Compound & System & Functional & Remark & Result \\
\hline
α-Al$_2$O$_3$ & Te substituting for O, in its lowest form at each charge & DD-r²SCAN & not checked against measurements & relaxation volume (charge 0) 27.8 Å³; slope of the formation energy with tensile biaxial strain in the (001) plane (charge 0) -764 meV/%; slope of the formation energy with tensile strain under uniaxial stress along [100] (charge 0, minimum over orientations) -295 meV/%; slope of the formation energy with tensile strain under uniaxial stress along [100] (charge 0, maximum over orientations) -257 meV/% \\
P diffusion along the fcc Ir Σ3[1$\bar{1}$0](112) STGB & - & r²SCAN & this method missed its lab check & energy of the substitutional P above the most stable state of P there 0.24 eV; energy of the pair of substitutional P and a vacancy on Ir sites above the most stable state of P there 0.98 eV; energy of the P interstitial or interstitialcy above the most stable state of P there 0.00 eV \\
amorphous GeS2 & reaction S-S + H2 → S-H + H-S of one molecule with one S-S bond, at one 2.05 Å bond picked for a low transition state and as typical, with the attacked S bonded to 1 S and 1 Ge, and the leaving S to 1 S and 1 Ge at an angle of 100° to the bond & rev-vdW-DF2 on r²SCAN+rVV10 geometries & barely checked against measurements; a learned potential made the glass; other bonds change too; probably about 0.2 eV too low, to judge by coupled cluster on molecules & activation barrier (from the molecule's lowest state beside the bond) 1.83 eV \\
α-BeO & Rh substituting for Be & r²SCAN with HSE06 band edges & the carriers may be the host's own; a charge may not be stable; a further charge may be stable & highest stable charge 3 e \\